## bilayer of GaSe-type Ga2SeTe (Se-Ga-Ga-Te from the bottom) on ZrSe2 midway between AbC AbbA and AbC BccB stacking, registry given bottom first, anions in caps, strained to a shared lattice constant a
r2SCAN+rVV10 results
remark: not checked against measurements
energy relative to AbC AbbA stacking: 23.95 meV per unit cell
interlayer spacing between the facing atomic planes: 3.307 Å
electrostatic potential step (vacuum above minus below): 388.7 mV

## diamond (C), substitutional Sn paired with a H interstitial defect, net magnetization 0 μB (q = +1), 1 μB (q = 0)
r2SCAN results
remark: the pair isn't bound at some charges; such energies were too low in their lab check
vertical emission energy if radiative (electron capture at charge +1): 1.44 eV
vertical photoionization energy (electron release from charge 0): 3.73 eV
vertical emission energy if radiative (hole capture at charge 0): 0.63 eV
vertical photoionization energy (hole release from charge +1): 2.92 eV